formula	symmetry	system	theory	remark	result
indium gallium zinc oxide (ZnInGaO$_4$)	R3m, #160	Li substitutional on Zn	DD-RSH-CAM	the host's gap may be too wide; this method missed its lab check	charge-state transition level (+3/+2) referenced to the VBM 0.82 eV; charge-state transition level (+3/+2) under the CBM 3.64 eV
beta-silicon nitride	-	Au substitutional on Si, spin-polarized, total moment 0 μB at charge state -1 and 1 μB at charge state -2, not the lowest-energy structure but a metastable one at charge state -1	DFT (r2SCAN)	this method missed its lab check	charge-state transition level (-1/-2) referenced to the VBM 1.68 eV; charge-state transition level (-1/-2) under the CBM 3.31 eV
substitutional Fe–S vacancy complex, with Fe at the Mo site, in freestanding monolayer 2H-MoS$_2$	-	-	rev-vdW-DF2	such values missed their lab check	charge-state transition level (0/-1) referenced to the VBM 1.42 eV; charge-state transition level (0/-1) under the CBM 0.31 eV; CTL (0/-1) w.r.t. vacuum -4.74 eV; charge-state transition level (-1/-2) referenced to the VBM 2.92 eV; charge-state transition level (-1/-2) under the CBM -1.19 eV; CTL (-1/-2) w.r.t. vacuum -3.24 eV
α-quartz silica	P3$_2$21, #154	Br substitutional on O, total magnetization (μB): 1 for q = 0, 0 for q = -1	DD-r²SCAN	-	charge-state transition level (0/-1) referenced to the VBM 7.71 eV; charge-state transition level (0/-1) under the CBM 2.87 eV
hexagonal boron nitride	-	P substitutional on N	hybrid DFT (HSE06)	a charge may not be stable; the host's gap may be too narrow	charge-state transition level (-1/-2) referenced to the VBM 5.50 eV; charge-state transition level (-1/-2) under the CBM 0.01 eV
β-Ga2O3	C2/m	N on O's site, on the O site with 3 Ga neighbours at a mean 1.87 Å, net spin 0 μB at charge +1 and 1 μB at charge 0	hybrid DFT (HSE06)	-	charge-state transition level (+1/0) referenced to the VBM 1.61 eV; charge-state transition level (+1/0) under the CBM 2.60 eV
AlSb	F-43m	Fe on Al's site	DD-RSH-CAM	spin-orbit coupling matters here, and is left out; less sure for a partly filled d or f shell; this method missed its lab check	charge-state transition level (0/-1) referenced to the VBM 0.26 eV; charge-state transition level (0/-1) under the CBM 1.53 eV
HZO (HfZrO$_4$)	P$\bar{1}$, #2	S substitutional on O, ordered alloy, Wyckoff position 2i with 1 Hf, 2 Zr and 1 O neighbors at an average distance of 2.20 Å	G0W0@r²SCAN + r²SCAN relaxation energies	an unsure finite-size correction; the host's gap may be too narrow; not converged with the cell's size; not checked against measurements	charge-state transition level (+6/+4) referenced to the VBM 1.09 eV; charge-state transition level (+4/+2) referenced to the VBM 1.47 eV